- Si(100)-(2×1):H with one H on each dimer atom, etch step (*Si)2(*SiH)SiF + HF(g) + H2O(g) → (*Si)2SiF2 + *SiH2 + H2O(g) (HF breaking the Si-Si dimer bond, with H2O as the proton's relay), surface area of 1.18 nm² per cell: rev-vdW-DF2//r²SCAN+rVV10 (remark: not checked against measurements) E_ads of both molecules together before reaction (negative if bound) -0.83 eV
- Hf(NMe2)4 adsorbed on Ge(110), with one H on each top Ge atom, molecular adsorption, coverage 0.74 nm⁻²: r²SCAN+rVV10 net Bader charge of the adsorbate -0.01 e, adsorption-induced vacuum level shift -0.11 eV
- α-cristobalite SiO2(101) with a surface NH2 density of 4.9 nm⁻², band of the N-H stretch of weakly hydrogen-bonded NH2 bonded to Hf and Si (the lower in wavenumber of 2 such; one mode per cell) at the reacting site after the step N-H* + Hf(NEtMe)4 → N-Hf(NEtMe)3* + HNEtMe, in-plane cell area of 1.6 nm²: DFT-PBEsol (remark: not checked against measurements; one of several forms of this termination; the product may have lower forms) surface-normal component of the infrared intensity per cell 0.7 km/mol
- second transition state in the aqueous cleavage of the Si-O bond of Si(OH)2-O in the ring Si(OH)2O(SiH2O)4 (a cluster model of SiO2) by OH⁻ with N(CH3)4⁺, 3 further explicit waters, etchant at 1 mol/L, its parts already together, associative path; at this point: Si-O breaks: ωB97M-V/SMD//B3LYP-D4 WBI of the Si–O bond to the leaving group 0.21, IAO partial charge of the central Si 1.87 e, net atomic charge of the leaving O from IAO population analysis -1.02 e
- clean In2O3(111) (bixbyite, space group Ia-3), Cl atom (in Cl4Ta; bonded to Ta, and to In of the surface; Cl-Ta 2.55 Å, Cl-surface In 2.51 Å) of reacted TaCl5 (split into Cl4Ta (on In and O) and Cl (on In)), surface coverage 0.56 nm⁻²: r²SCAN on r²SCAN+rVV10 geometries (remark: other products may be lower) ground-state Bader charge of Cl -0.61 e, Bader charge on Cl in the core-hole state, including the charge of the hole 0.04 e, screening electrons gained by the adsorbate with the core hole (Bader count, which overstates charge transfer) 0.28
- 4H-SiC, Mg_Si–C_Si, 4H polytype, charge -1, spin 1/2, on the quasi-cubic site of Si and the quasi-cubic site of Si, about C1 symmetry, nucleus: C with 4 Si at 1.88 to 1.90 Å, 2.91 Å from the atom with the most spin: DFT-HSE06 ¹³C hyperfine A-tensor eigenvalue closest to zero 7.76 MHz, intermediate-magnitude principal value of the ¹³C hyperfine tensor 7.99 MHz, ¹³C hyperfine principal value A_zz (largest in magnitude) 21.9 MHz, core polarisation term of the ¹³C isotropic HFCC -4.80 MHz
- SiO2/Si0.75Ge0.25(110) strained to Si, Si dangling bond (backed by three Si, a centre of the Pb family) near the interface, 0.9 Å into the Si0.75Ge0.25 from interface 1, total charge 0, reaction: Si-H + H′2 → Si-H′ + HH′: RPBE + transition-state theory with a kT/h prefactor (remark: one path at one site in one model; the same calculation in HSE06 missed its lab check) log10 of the ZPE-corrected forward rate constant in s⁻¹ at 125 °C -19.1, log10 of the ZPE-corrected forward rate constant in s⁻¹ at 400 °C -5.8, log10 of the ZPE-corrected reverse rate constant in s⁻¹ at 125 °C -18.3, log10 of the ZPE-corrected reverse rate constant in s⁻¹ at 400 °C -5.3
- H3O⁺-mediated acid hydrolysis of Si(OH)3-F at the silicon–fluorine bond in aqueous media, associative pathway, 2 additional explicit waters, etchant concentration 1 mol/L: DLPNO-CCSD(T)/CBS//B3LYP-D4 plus ωB97M-V/SMD solvation (remark: this method missed its lab check; the change with temperature is unreliable; probably too high, as the hydronium must stay beside the bond) lg(k/s⁻¹) per bond from Eyring theory at 80 °C and c(etchant) = 1 mol/L -2.9, lg(k/s⁻¹) per bond from Eyring theory at 160 °C and c(etchant) = 1 mol/L -1.4
- As vacancy near the Al2O3/cation-terminated In0.5Ga0.5As(001) interface, depth 4.9 Å into In0.5Ga0.5As from interface 1 (top cation-terminated In0.5Ga0.5As(001)/Al2O3 interface), bonded to 2 Ga and 2 In: TASK (remark: one site in one model; includes a wider rearrangement of the stack; not converged with the cell's size; the same calculation in HSE06 missed its lab check) effective correlation energy U_eff at charge state +2 -0.48 eV, effective correlation energy U_eff at charge state +1 1.53 eV, effective correlation energy U_eff at charge state 0 -0.23 eV, effective correlation energy U_eff at charge state -1 0.56 eV
- monoclinic HfO2, W_Hf–Ca_Hf, charge -2, spin 1, about C1 symmetry, nucleus: Hf with 7 O at 2.05 to 2.23 Å, 3.41 Å from the atom with the most spin: PBEsol on HSE06 geometries spin density integrated over the atom's Voronoi cell 0.008 electrons
- MoSi2 growth on Si-terminated h-MoSi2(10-11) by thermal ALD with sequential MoBr4 and SiH3Cl pulses, doses: 10 Pa for 2 s then 100 Pa for 10 s, with 5 s purges: a mean-field microkinetic model on optB88-vdW//rev-vdW-DF2 (worse than guessing on published processes) (remark: this model missed its lab check; growth from the precursor alone may be false; some by-products' volatility is assumed; saturation is unsure, as dense layers rebuild the surface; self-limited growth; the amount may depend on the film's assumed reach) net number of Mo atoms deposited per unit area per cycle at 300 °C 6.4 atoms/nm², net number of Si atoms deposited per unit area per cycle at 300 °C 10 atoms/nm², net number of Mo atoms deposited per unit area per cycle at 400 °C 16 atoms/nm², net number of Si atoms deposited per unit area per cycle at 400 °C 33 atoms/nm²
- bare rutile TiO2(110), ordered monolayer of the phosphonic acid C11H25O4P (R-PO(OH)2 → RPO3H* + H*, R = 11-hydroxyundecyl, H* on a surface anion), 5.23 molecules per nm², 2 per cell: BEEF-vdW on rev-vdW-DF2 geometries (remark: this kind of calculation missed its lab check; sensitive to the slab's thickness; such changes were mostly too negative; not every molecule is bonded to the surface; protons moved, so the layer isn't quite the equation's product) coating-induced vacuum level shift without band bending -0.15 eV
- AlCpCl2 adsorbed on Al-terminated NiAl(100): optB88-vdW//rev-vdW-DF2 (remark: the same calculation in rev-vdW-DF2 missed its lab check on binding energies; an adsorbate's ring lies on the surface, and has nearly left its metal; some starts fell apart, so it may be short-lived) harmonic Gibbs free energy of adsorption at 10 Pa and 200 °C -1.97 eV, harmonic Gibbs free energy of adsorption at 10 Pa and 300 °C -1.66 eV, harmonic Gibbs free energy of adsorption at 10 Pa and 400 °C -1.36 eV
- dissociation of adsorbed CH3CH(CH3)OH to adsorbed CH3C(CH3)OH and H on Mo(110) with 2.3 preadsorbed acetylacetonate ligands per nm², 1.75 nm² cell, acac: acetylacetonate: harmonic transition-state theory on RPBE//rev-vdW-DF2 (remark: the layer has a lower arrangement that the search missed; the barrier may be too high, as the path starts above the reactants' lowest state; may be too fast, as any rise to the separated fragments isn't counted) common logarithm of the reaction probability per surface collision from the gas phase at 300 °C, layer blocking not included -22.5
- bare Rh(111), reaction CCTBA → CO* + C11H10Co2O5* (dissociative adsorption), 0.99 nm² cell: transition-state theory on r²SCAN+rVV10 (remark: this method missed its lab check on barriers; r2SCAN+rVV10's magnetism here may be an artefact) log10(k/s⁻¹) from the adsorbed state at 100 °C 11.8, log10(k/s⁻¹) from the adsorbed state at 200 °C 12.1
- reaction Ir(MeCp)* + O* → Ir(cyclo[C(CH2)CHCHCHCH])* + OH* on Ir(100): harmonic transition-state theory on r²SCAN+rVV10//rev-vdW-DF2 (remark: the same calculation in rev-vdW-DF2 missed its lab check on barriers) log10 of the forward rate constant in site⁻¹ s⁻¹ at 200 °C and unit coverages 2.3, log10 of the forward rate constant in site⁻¹ s⁻¹ at 300 °C and unit coverages 4.1, log10 of the forward rate constant in site⁻¹ s⁻¹ at 400 °C and unit coverages 5.3
- SiO2/Si3N4 interface, N atom (bonded to 3 Si at 1.71 to 1.75 Å; 2.8 Å from the defect's centre; 6.4 Å into the amorphous Si3N4 from the other interface) at an N vacancy (charge +1; 6.2 Å into the amorphous Si3N4 from the interface) in a stack: PBEsol ΔSCF on HSE06 geometries (remark: atoms' shifts narrowly missed their lab check; one small model of the interface) N 1s core-level shift with respect to the mean binding energy in the interior of a-Si3N4 without the defect 0.51 eV, ΔE_init(N 1s) relative to the mean binding energy inside defect-free a-Si3N4 0.58 eV, core-hole relaxation contribution to the N 1s chemical shift vs. the defect-free a-Si3N4 interior average -0.07 eV
- gaseous N(OH), name: hydroxonitrogen: G0W0@ωB97X-D3(BJ)//ωB97X-D3(BJ) (remark: not checked against measurements) binding energy of occupied level 1, counted from the highest, with levels of like energy grouped 10.5 eV, binding energy of occupied level 2, counted from the highest, with levels of like energy grouped 11.7 eV, binding energy of occupied level 3, counted from the highest, with levels of like energy grouped 14.6 eV, binding energy of occupied level 4, counted from the highest, with levels of like energy grouped 14.8 eV, binding energy of occupied level 5, counted from the highest, with levels of like energy grouped 16.3 eV, binding energy of occupied level 6, counted from the highest, with levels of like energy grouped 16.6 eV
- AlN, O_N center, N↑ − N↓ equivalent to 1 μB at q = 0 and 0 μB at q = -1: HSE06 + one-dimensional multiphonon theory (remark: one charge is never the lowest (negative U); one vibration describes it poorly; such values missed their lab check badly, and real capture can be far faster) electron capture cross section by direct multiphonon emission at room temperature for the defect in charge state 0 1.9e-16 cm², electron capture cross section by direct multiphonon emission at 150 K for the defect in charge state 0 3.7e-18 cm², electron capture cross section by direct multiphonon emission at 450 K for the defect in charge state 0 9.6e-16 cm², electron capture coefficient C_n at room temperature by direct multiphonon capture, initial charge state 0 4.1e-09 cm³/s, apparent activation energy for thermally activated electron capture, from σ_n(T) near 300 K, capture at charge 0 0.12 eV
- ordered Si0.5Ge0.5 (space group F-43m), struck Si lattice atom, primary knock-on atom with 4 bonds to Ge, given 29.7 eV of kinetic energy along [-1 0.15 0.55], 46° from head-on with a bonded neighbor, aimed 1.1 Å wide of the Ge atom 4.5 Å ahead, one 144-atom simulation at 0 K: DFT-r2SCAN (remark: not checked against measurements) trajectory's peak potential energy above that of the defect-free crystal 23.75 eV
- SrTiO3 in non-crystalline form, reaction Ti-O + HF → Ti-F + H-O of one molecule with one Ti-O bond, at one 1.78 Å bond picked as typical, with the attacked Ti bonded to 4 O, and the leaving O to 1 Ti and 3 Sr at angles of 99°, 108° and 133° to the bond, before the molecule comes: r²SCAN+rVV10 (remark: a learned potential made the glass) net Bader charge of the titanium atom under attack 2.15 e, Bader effective charge of the departing O atom -1.27 e
- InGaZnO4 in a low-density amorphous state at 5.53 g/cm³, Ga atom (neighbours O at 1.80, 1.82 and 1.86 Å; H at 1.69 Å; nearest metal Ga at 3.15 Å; 1.69 Å from the defect) at an O vacancy with one H 3.2 Å away (charge -1; as H on metal; the missing O was bonded to 3 In and 1 Ga; the metals nearest to the vacant site are Zn at 1.4 Å, In at 1.8 Å, In at 2.3 Å, Ga at 3.0 Å and Ga at 3.5 Å): DFT-r2SCAN (remark: such values missed their lab check; a learned potential made the glass; metals trap two of the electrons, and in HSE06 such forms are almost never as stable as charge +1; includes a lasting rearrangement of the glass) quadrupole interaction constant C_Q of the ⁷¹Ga nucleus -20.3 MHz, η_Q 0.76
- hcp-Ru STGB (10-12)[1-210] with Ga solute, 1 solute atom per 0.69 nm²: DFT-PBEsol (remark: the same calculation in r2SCAN missed its lab check) ΔE_seg for the most stable segregation site, bulk Ru substitutional reference (negative = attractive) -0.66 eV
- Mo3Si (space group Pm-3n), boron trapped by the silicon vacancy, 12 Mo around B, vacancy creation plus B insertion, α-boron and elemental Si reservoirs: DFT-r2SCAN (remark: not checked against measurements) E_sol (no ZPE) 1.90 eV
- AlCl3 adsorbed on Al-terminated γ-TiAl(110) precovered with 4.4 N(CH3)2 per nm², in-plane cell area 1.37 nm²: rev-vdW-DF2 (remark: this method missed its lab check on clean surfaces; the surface itself rearranges; the layer rearranges into a higher form than its reference, and a lower one may exist; it binds differently on the clean surface) change in adsorption energy relative to the clean surface (positive = weaker binding) 1.04 eV
- unsupported 6-cation-layer (001) slab cleaved from ferroelectric o-Hf0.5Zr0.5O2 (Pca21), P ∥ c, Hf/Zr layer-ordered, 1×2 supercell, passivated by 2 OH⁻ on the +P face and 2 H⁺ on the −P face, 2 Sm_Hf + 1 V_O per 53 Å², dopants in the central layers: one-shot HSE06 on r²SCAN+rVV10 orbitals and geometries (remark: not checked against measurements; the doped film is only metastable; sensitive to the arrangement of H; the k-mesh can miss a band edge; 4f levels left out) ionization potential (IP) on the positive-polarization side 7.56 eV, ionization potential of the negatively polarized surface 7.75 eV, depth of the conduction band minimum below the vacuum level of the positive polar face 2.21 eV, EA of the negatively polarized surface 2.40 eV, theoretical energy band gap (counting any surface states) 5.35 eV
- a-In–Ga–Zn–O with cation ratio In:Ga:Zn = 2:1:2, O atom (bonded to 1 In, 1 Ga and 2 Zn; 3.31 Å from the defect) at an O vacancy with one H 3.5 Å away (charge -1; as H on metal; the missing O was bonded to 2 In and 1 Zn; the metals nearest to the vacant site are In at 1.6 Å, Zn at 1.7 Å, Zn at 1.8 Å, In at 3.6 Å and Zn at 4.0 Å): DFT-r2SCAN (remark: not checked against measurements; a learned potential made the glass; metals trap two of the electrons, and in HSE06 such forms are almost never as stable as charge +1; without the cell's charged background, about 0.2 eV higher per unit of positive charge; with the core hole its sign may differ) ΔE_B(O 1s, initial state) with respect to the pristine-film O average 0.04 eV, O 1s binding energy shift in the initial-state approximation, relative to the same atom without the defect 0.00 eV
- reaction Cu(Cp)* + O* → Cu(cyclo[CCHCHCHCH])* + OH* on Cu(111): rev-vdW-DF2 (remark: this method puts whole depositions too far uphill; an adsorbate's ring lies on the surface, and has nearly left its metal) reaction energy with each species adsorbed separately 0.16 eV
- ZrC (space group Fm-3m), Y on Zr's site, rich limits set by the pure elements or spontaneous vacancies, ignoring other compounds: PBEsol on r²SCAN geometries (remark: not checked against measurements) solution energy of Y under Zr-rich conditions, relative to bulk Y 0.92 eV, solution energy of Y under C-rich conditions, relative to bulk Y -0.05 eV
- fluorinated wurtzite ZnO(10-10), with 11.9 F per nm², ligand transfer F* + TiBr4 → Br* + TiFBr3, which hands Br to a top Zn atom (originally bonded to 4 F and 1 O), 1.34 nm² cell: ωB97M-V//r²SCAN+rVV10 (remark: r2SCAN+rVV10 missed its lab check on barriers; a higher saddle may lie on the way; a ligand has nearly transferred in the adsorbed state; a lower path may exist; the barrier may be largely the molecule's release from another site; the surface is metastable, as it has a lower form) reaction barrier with respect to the adsorbed reactant 0.99 eV, overall energy barrier, desorption included (largest energy rise from any state to any later state) 0.99 eV
- pre-reactive complex of the abstraction NiCl2 + GeH3 → NiCl + GeH3Cl in the gas phase, spin multiplicity 2: PW6B95-D3(BJ)//ωB97X-D3(BJ) (remark: not checked against measurements) relative enthalpy ΔH at 298 K (isolated reactants taken as zero) -156.2 kJ mol⁻¹
- rhombohedral perovskite AlLaO3, Sr_La center, μ_i = μ_i(pure element) for every species: rev-vdW-DF2 with HSE06 band edges (remark: not checked against measurements) defect formation energy E^f for a mid-gap Fermi level 1.70 eV, thermodynamically stable charge state at E_F = E_VBM + E_g/2 -1 e